DFT results

We ran DD-PBE0 on HSE06 geometries on Nb replacing Hf neighboring Ba replacing Hf in monoclinic hafnia (charge -2, spin 1/2, about C1 symmetry, nucleus: Nb with 7 O at 1.92 to 2.38 Å, part of the defect and with the most spin) (remark: transition-metal guests' couplings missed their lab check; the orbital term is left out, and may be large) and found that its dipolar ⁹³Nb hyperfine coupling T (A∥ = A<sub>iso</sub> + 2T) is -101 MHz.